DFT (r2SCAN) gives Ta<sub>4</sub>Pt (I4/m) an a of 7.135 Å and a c-axis length of 3.412 Å.